Calculated properties

compound & symmetry & case & theory & result \\
\hline
tantalum diselenide (TaSe₂) & P6₃/mmc & - & optB88-vdW & density of electronic states g(E) within roughly 0.2 eV on either side of the Fermi level 0.833 states/eV per atom \\
FeCo2Pd & P4mm & - & PBE & density of electronic states g(E) within roughly 0.2 eV on either side of the Fermi level 0.864 states/eV per atom; Fermi velocity averaged over the Fermi surface 3.345 10⁵ m/s; electron spin polarization in an energy window around EF -62.34 %; largest single-site spin moment (m_max) 2.804 μB \\
PtSeTe & P3m1 & (112̄0) slab, 9.8 Å film & rev-vdW-DF2 & density of electronic states g(E) within roughly 0.2 eV on either side of the Fermi level 0.292 states/eV per atom \\
SnSTe & P3m1 & sheet, 4 layers & PBEsol+D3 & density of electronic states g(E) within roughly 0.2 eV on either side of the Fermi level 0.333 states/eV per atom \\
NbMoAs₂ & Imm2 & (100) slab, 8.3 Å film & r2SCAN & density of electronic states g(E) within roughly 0.2 eV on either side of the Fermi level 0.786 states/eV per atom \\
ordered W₀.₅Mo₀.₅GeSi & Cmmm & (010) slab, 8.1 Å film & PBE & density of electronic states g(E) within roughly 0.2 eV on either side of the Fermi level 0.454 states/eV per atom \\
VMoN2 & P-3m1 & (10-10) surface, 7.2 Å film & r2SCAN & density of electronic states g(E) within roughly 0.2 eV on either side of the Fermi level 0.593 states/eV per atom \\
ordered W₀.₇₅Mo₀.₂₅ & Cmmm & (010) slab, 8.9 Å film & PBE & density of electronic states g(E) within roughly 0.2 eV on either side of the Fermi level 0.705 states/eV per atom \\
RuNiSi4 & P4/mmm & (101) surface, 9.5 Å film & PBEsol & density of electronic states g(E) within roughly 0.2 eV on either side of the Fermi level 0.519 states/eV per atom \\
ordered W₀.₅Mo₀.₅Si₂ & C2/m & (100) slab, 7.8 Å film & RPBE & density of electronic states g(E) within roughly 0.2 eV on either side of the Fermi level 0.531 states/eV per atom \\
BeOs₂Si & - & (110) surface slab, about 8 Å thick (on the ordered crystal's own axes) & PBEsol & density of electronic states g(E) within roughly 0.2 eV on either side of the Fermi level 0.733 states/eV per atom \\
rutile VO2 & P42/mnm & (001) surface, 7.1 Å film & PBE & density of electronic states g(E) within roughly 0.2 eV on either side of the Fermi level 0.453 states/eV per atom; electron spin polarization in an energy window around EF 95.16 %; largest single-site spin moment (m_max) 0.741 μB \\